Calculations on Cu18Sc17AlO36 (space group #164) with r2SCANh yield a calculated band gap of 3.3 eV.

Calculations on the KRh4As12 (100) surface (space group #204) with r2SCAN+rVV10 yield a work function of 4.7 eV.

With DFT (LDA), we obtain for Sc3TlB (space group #221) a calculated band gap of 0.0 eV.

With DFT (r2SCAN), we obtain for LaMg2ZnP3 (space group P63/mmc) a volume of 23 Å³ per atom.

With DFT (r2SCAN), we obtain for PtPbSb (space group #10) a net magnetic moment of 0.0 μB per atom.

Calculations on LaScCu2Si2 (space group #164) with DFT (r2SCAN) yield a mean energy of a set of vacancies of 1.84 eV.

Calculations on the AgCuZnSnTe4 (123) surface (space group #82) with r2SCAN+rVV10 yield a surface energy of 0.5 J/m².

Calculations on BaAg3Te3 (space group #71) with r2SCAN+rVV10 yield a formation energy of -0.6 eV per atom.